Task: estimate the r²SCAN+rVV10 result for a short-circuited W(110)/Hf₀.₅Zr₀.₅O₂(001)/W(110) capacitor with a polar Pca2_1 film (8 cation planes thick, ordered alloy, bcc W strained to fit the film, abrupt single-domain model, polarization counted from cubic fluorite, with 1/2 O removed and 1/2 N added for each outermost cation at its top interface, polarized toward the top interface, planes counted from the interface that the polarization points away from) (remark: not checked against measurements).
Answer: N(E_F) in cation plane 1 0.11 per eV per cation, N(E_F) in cation plane 2 0.0067 per eV per cation, N(E_F) in cation plane 3 0.00037 per eV per cation, N(E_F) in cation plane 4 3.5e-05 per eV per cation, N(E_F) in cation plane 5 6.5e-05 per eV per cation and N(E_F) in cation plane 6 0.00084 per eV per cation